Computed values

SnNbS2 (space group P6_3/mmc), crystal structure from r2SCAN by HSE06 + Boltzmann transport with a constant mean free path (remark: the same calculation in r2SCAN missed its lab check; the mean Hall coefficient's sign depends on the scattering that is assumed; so anisotropic that a polycrystal's value can lie far from the mean) => initial slope dρ_H/dB of the ordinary Hall resistivity for B ∥ a at 295 K (negative if electron-like) -0.749 ×10⁻¹⁰ m³/C, initial slope dρ_H/dB of the ordinary Hall resistivity at 295 K for B ∥ c (negative if electron-like) -1.33 ×10⁻¹⁰ m³/C, 295 K ordinary Hall coeff. (low field, avg. over directions, − for electrons, + for holes) -0.942 ×10⁻¹⁰ m³/C
ZrNiH3 (space group Cmcm), after r2SCAN structural relaxation, unit cell with a < c < b by r2SCAN + Boltzmann transport with a constant mean free path (remark: this method missed its lab check; a component's sign depends on the scattering that is assumed) => initial slope dρ_H/dB of the ordinary Hall resistivity for B ∥ a at 295 K (negative if electron-like) -0.671 ×10⁻¹⁰ m³/C, ordinary RH at 295 K (H ∥ b, low-field limit, negative if electron-like) 1.33 ×10⁻¹⁰ m³/C, initial slope dρ_H/dB of the ordinary Hall resistivity at 295 K for B ∥ c (negative if electron-like) 1.95 ×10⁻¹⁰ m³/C, 295 K ordinary Hall coeff. (low field, avg. over directions, − for electrons, + for holes) 0.870 ×10⁻¹⁰ m³/C
Heusler Cu2HfAl (space group Fm-3m) by PBEsol + Boltzmann transport with electron-phonon scattering (remark: the same calculation in r2SCAN missed its lab check on Hall coefficients for a constant mean free path) => 295 K ordinary Hall coeff. (low field, − for electrons, + for holes) -2.49 ×10⁻¹⁰ m³/C, μ_Hall (T = 295 K, e-ph scattering only) 19 cm2/V·s
Heusler LiPd2Ge (space group Fm-3m), r2SCAN structure by r2SCAN + Boltzmann transport with a constant relaxation time (remark: this method missed its lab check on Hall coefficients for a constant mean free path; the lattice has imaginary phonons at 295 K in one or more functionals) => 295 K ordinary Hall coeff. (low field, − for electrons, + for holes) 0.313 ×10⁻¹⁰ m³/C
PtAg3 (space group Pm-3m), crystal structure from r2SCAN by PBEsol + Boltzmann transport with a constant relaxation time (remark: the same calculation in r2SCAN missed its lab check on Hall coefficients for a constant mean free path) => 295 K ordinary Hall coeff. (low field, − for electrons, + for holes) -1.10 ×10⁻¹⁰ m³/C
HfMoSi (space group Pnma), r2SCAN structure, axes b < a < c by PBEsol + Boltzmann transport with a constant mean free path (remark: the same calculation in r2SCAN missed its lab check; a component's sign depends on the scattering that is assumed) => initial slope dρ_H/dB of the ordinary Hall resistivity for B ∥ a at 295 K (negative if electron-like) -0.394 ×10⁻¹⁰ m³/C, ordinary RH at 295 K (H ∥ b, low-field limit, negative if electron-like) -5.61 ×10⁻¹⁰ m³/C, initial slope dρ_H/dB of the ordinary Hall resistivity at 295 K for B ∥ c (negative if electron-like) -2.09 ×10⁻¹⁰ m³/C, 295 K ordinary Hall coeff. (low field, avg. over directions, − for electrons, + for holes) -2.70 ×10⁻¹⁰ m³/C
1T-TiSe2 (space group P-3m1), r2SCAN structure by r2SCAN+SOC + Boltzmann transport with a constant mean free path (remark: the same calculation in r2SCAN missed its lab check; without dispersion, so weakly bound layers or chains may lie too far apart; it has a gap, or nearly one, in some functional, so may be no metal; the lattice has imaginary phonons at 295 K in one or more functionals; the mean Hall coefficient's sign depends on the scattering that is assumed; so anisotropic that a polycrystal's value can lie far from the mean) => initial slope dρ_H/dB of the ordinary Hall resistivity for B ∥ a at 295 K (negative if electron-like) -114 ×10⁻¹⁰ m³/C, initial slope dρ_H/dB of the ordinary Hall resistivity at 295 K for B ∥ c (negative if electron-like) 31.0 ×10⁻¹⁰ m³/C, 295 K ordinary Hall coeff. (low field, avg. over directions, − for electrons, + for holes) -65.8 ×10⁻¹⁰ m³/C
Hf2Zn (space group I4/mmm) by r2SCAN + Boltzmann transport with electron-phonon scattering (remark: this method missed its lab check on Hall coefficients for a constant mean free path) => initial slope dρ_H/dB of the ordinary Hall resistivity for B ∥ a at 295 K (negative if electron-like) -3.30 ×10⁻¹⁰ m³/C, initial slope dρ_H/dB of the ordinary Hall resistivity at 295 K for B ∥ c (negative if electron-like) -2.44 ×10⁻¹⁰ m³/C, 295 K ordinary Hall coeff. (low field, avg. over directions, − for electrons, + for holes) -3.01 ×10⁻¹⁰ m³/C, phonon-limited Hall mobility at 295 K from direction-averaged transport coefficients 9.5 cm2/V·s
Sc3Cu4Si4 (space group Immm), structure optimized with r2SCAN, axes chosen so that c > b > a by HSE06 + Boltzmann transport with a constant mean free path (remark: the same calculation in r2SCAN missed its lab check; a component's sign depends on the scattering that is assumed; so anisotropic that a polycrystal's value can lie far from the mean) => initial slope dρ_H/dB of the ordinary Hall resistivity for B ∥ a at 295 K (negative if electron-like) 8.14 ×10⁻¹⁰ m³/C, ordinary RH at 295 K (H ∥ b, low-field limit, negative if electron-like) 4.58 ×10⁻¹⁰ m³/C, initial slope dρ_H/dB of the ordinary Hall resistivity at 295 K for B ∥ c (negative if electron-like) 11.7 ×10⁻¹⁰ m³/C, 295 K ordinary Hall coeff. (low field, avg. over directions, − for electrons, + for holes) 8.13 ×10⁻¹⁰ m³/C
Sc2Pt (space group Pnma), at the r2SCAN equilibrium geometry, lattice constants ordered b < a < c by HSE06 + Boltzmann transport with a constant mean free path (remark: the same calculation in r2SCAN missed its lab check; so anisotropic that a polycrystal's value can lie far from the mean) => initial slope dρ_H/dB of the ordinary Hall resistivity for B ∥ a at 295 K (negative if electron-like) -0.281 ×10⁻¹⁰ m³/C, ordinary RH at 295 K (H ∥ b, low-field limit, negative if electron-like) 0.803 ×10⁻¹⁰ m³/C, initial slope dρ_H/dB of the ordinary Hall resistivity at 295 K for B ∥ c (negative if electron-like) 1.97 ×10⁻¹⁰ m³/C, 295 K ordinary Hall coeff. (low field, avg. over directions, − for electrons, + for holes) 0.829 ×10⁻¹⁰ m³/C
Sc2Ir (space group Fd-3m), crystal structure from r2SCAN by r2SCAN + Boltzmann transport with a constant mean free path (remark: this method missed its lab check) => 295 K ordinary Hall coeff. (low field, − for electrons, + for holes) -6.13 ×10⁻¹⁰ m³/C
Y3ReB7 (space group Cmcm), r2SCAN structure, axes a < c < b by r2SCAN+SOC + Boltzmann transport with a constant relaxation time (remark: the same calculation in r2SCAN missed its lab check on Hall coefficients for a constant mean free path; the mean Hall coefficient's sign depends on the scattering that is assumed) => initial slope dρ_H/dB of the ordinary Hall resistivity for B ∥ a at 295 K (negative if electron-like) -12.0 ×10⁻¹⁰ m³/C, ordinary RH at 295 K (H ∥ b, low-field limit, negative if electron-like) -6.16 ×10⁻¹⁰ m³/C, initial slope dρ_H/dB of the ordinary Hall resistivity at 295 K for B ∥ c (negative if electron-like) 6.87 ×10⁻¹⁰ m³/C, 295 K ordinary Hall coeff. (low field, avg. over directions, − for electrons, + for holes) -3.75 ×10⁻¹⁰ m³/C
NbNiAs2 (space group Pnma), at the r2SCAN equilibrium geometry, lattice constants ordered b < a < c by PBEsol + Boltzmann transport with a constant mean free path (remark: the same calculation in r2SCAN missed its lab check) => initial slope dρ_H/dB of the ordinary Hall resistivity for B ∥ a at 295 K (negative if electron-like) 7.33 ×10⁻¹⁰ m³/C, ordinary RH at 295 K (H ∥ b, low-field limit, negative if electron-like) 1.71 ×10⁻¹⁰ m³/C, initial slope dρ_H/dB of the ordinary Hall resistivity at 295 K for B ∥ c (negative if electron-like) -1.05 ×10⁻¹⁰ m³/C, 295 K ordinary Hall coeff. (low field, avg. over directions, − for electrons, + for holes) 2.66 ×10⁻¹⁰ m³/C
MgOs3B4 (space group Cmcm), after r2SCAN structural relaxation, unit cell with a < c < b by PBEsol + Boltzmann transport with a constant mean free path (remark: the same calculation in r2SCAN missed its lab check; so anisotropic that a polycrystal's value can lie far from the mean) => initial slope dρ_H/dB of the ordinary Hall resistivity for B ∥ a at 295 K (negative if electron-like) -3.10 ×10⁻¹⁰ m³/C, ordinary RH at 295 K (H ∥ b, low-field limit, negative if electron-like) 2.04 ×10⁻¹⁰ m³/C, initial slope dρ_H/dB of the ordinary Hall resistivity at 295 K for B ∥ c (negative if electron-like) -0.239 ×10⁻¹⁰ m³/C, 295 K ordinary Hall coeff. (low field, avg. over directions, − for electrons, + for holes) -0.431 ×10⁻¹⁰ m³/C
Sr3Ge2N2 (space group P2_1/m), at the r2SCAN equilibrium geometry, lattice constants ordered b < a < c by HSE06 + Boltzmann transport with a constant mean free path (remark: the same calculation in r2SCAN missed its lab check; so anisotropic that a polycrystal's value can lie far from the mean; numerically unsure, as it hardly conducts in one direction) => 295 K ordinary Hall coeff. (low field, avg. over directions, − for electrons, + for holes) 0.510 ×10⁻¹⁰ m³/C
purple plague (AuAl2) (space group Fm-3m), r2SCAN structure by PBEsol + Boltzmann transport with a constant mean free path (remark: the same calculation in r2SCAN missed its lab check) => 295 K ordinary Hall coeff. (low field, − for electrons, + for holes) 1.90 ×10⁻¹⁰ m³/C
KAu4Sn6 (space group Fddd), structure optimized with r2SCAN, axes chosen so that c > b > a by PBEsol + Boltzmann transport with a constant mean free path (remark: the same calculation in r2SCAN missed its lab check; so anisotropic that a polycrystal's value can lie far from the mean) => initial slope dρ_H/dB of the ordinary Hall resistivity for B ∥ a at 295 K (negative if electron-like) 7.72 ×10⁻¹⁰ m³/C, ordinary RH at 295 K (H ∥ b, low-field limit, negative if electron-like) 3.17 ×10⁻¹⁰ m³/C, initial slope dρ_H/dB of the ordinary Hall resistivity at 295 K for B ∥ c (negative if electron-like) 5.67 ×10⁻¹⁰ m³/C, 295 K ordinary Hall coeff. (low field, avg. over directions, − for electrons, + for holes) 5.52 ×10⁻¹⁰ m³/C
CsCl-type ScCu, crystal structure from r2SCAN by PBEsol + Boltzmann transport with a constant relaxation time (remark: the same calculation in r2SCAN missed its lab check on Hall coefficients for a constant mean free path) => 295 K ordinary Hall coeff. (low field, − for electrons, + for holes) 0.434 ×10⁻¹⁰ m³/C
BaAu (space group Pnma), structure optimized with r2SCAN, axes chosen so that a > c > b by r2SCAN + Boltzmann transport with a constant mean free path (remark: this method missed its lab check; the mean Hall coefficient's sign depends on the scattering that is assumed; the bands' parts of the mean Hall coefficient nearly cancel, so unequal scattering could change even its sign) => initial slope dρ_H/dB of the ordinary Hall resistivity for B ∥ a at 295 K (negative if electron-like) -2.68 ×10⁻¹⁰ m³/C, ordinary RH at 295 K (H ∥ b, low-field limit, negative if electron-like) -4.44 ×10⁻¹⁰ m³/C, initial slope dρ_H/dB of the ordinary Hall resistivity at 295 K for B ∥ c (negative if electron-like) 1.44 ×10⁻¹⁰ m³/C, 295 K ordinary Hall coeff. (low field, avg. over directions, − for electrons, + for holes) -1.89 ×10⁻¹⁰ m³/C
CaIrIn4 (space group Pmma), structure optimized with r2SCAN, axes chosen so that a > c > b by PBEsol + Boltzmann transport with a constant relaxation time (remark: the same calculation in r2SCAN missed its lab check on Hall coefficients for a constant mean free path) => initial slope dρ_H/dB of the ordinary Hall resistivity for B ∥ a at 295 K (negative if electron-like) 9.53 ×10⁻¹⁰ m³/C, ordinary RH at 295 K (H ∥ b, low-field limit, negative if electron-like) 10.6 ×10⁻¹⁰ m³/C, initial slope dρ_H/dB of the ordinary Hall resistivity at 295 K for B ∥ c (negative if electron-like) 7.35 ×10⁻¹⁰ m³/C, 295 K ordinary Hall coeff. (low field, avg. over directions, − for electrons, + for holes) 9.15 ×10⁻¹⁰ m³/C
Na3AgIn2 (space group Fd-3m), r2SCAN structure by LAK + Boltzmann transport with a constant mean free path (remark: the same calculation in r2SCAN missed its lab check; may not be converged) => 295 K ordinary Hall coeff. (low field, − for electrons, + for holes) 4.51 ×10⁻¹⁰ m³/C
Hf2CoP (space group P2_1/m), at the r2SCAN equilibrium geometry, lattice constants ordered b < a < c by r2SCAN+SOC + Boltzmann transport with a constant relaxation time (remark: the same calculation in r2SCAN missed its lab check on Hall coefficients for a constant mean free path) => 295 K ordinary Hall coeff. (low field, avg. over directions, − for electrons, + for holes) 0.210 ×10⁻¹⁰ m³/C
Zr5Sn4 (space group P6_3/mcm), crystal structure from r2SCAN by r2SCAN+SOC + Boltzmann transport with a constant relaxation time (remark: the same calculation in r2SCAN missed its lab check on Hall coefficients for a constant mean free path; so anisotropic that a polycrystal's value can lie far from the mean) => initial slope dρ_H/dB of the ordinary Hall resistivity for B ∥ a at 295 K (negative if electron-like) 0.195 ×10⁻¹⁰ m³/C, initial slope dρ_H/dB of the ordinary Hall resistivity at 295 K for B ∥ c (negative if electron-like) 9.17 ×10⁻¹⁰ m³/C, 295 K ordinary Hall coeff. (low field, avg. over directions, − for electrons, + for holes) 3.19 ×10⁻¹⁰ m³/C
YRh3B2 (space group P6/mmm), crystal structure from r2SCAN by r2SCAN + Boltzmann transport with a constant relaxation time (remark: this method missed its lab check on Hall coefficients for a constant mean free path; a component's sign depends on the scattering that is assumed; so anisotropic that a polycrystal's value can lie far from the mean) => initial slope dρ_H/dB of the ordinary Hall resistivity for B ∥ a at 295 K (negative if electron-like) 1.52 ×10⁻¹⁰ m³/C, initial slope dρ_H/dB of the ordinary Hall resistivity at 295 K for B ∥ c (negative if electron-like) -1.91 ×10⁻¹⁰ m³/C, 295 K ordinary Hall coeff. (low field, avg. over directions, − for electrons, + for holes) 0.376 ×10⁻¹⁰ m³/C